{"formula": "AlGa2F9", "sg": "P-3m1", "xc": "SevenNet-0 (machine-learned potential)", "remark": "doubtful: the cell and its end members may not have kept one structure", "energy of mixing from AlF3 and GaF3 in the Pm-3m structure [meV/atom]": 4.058}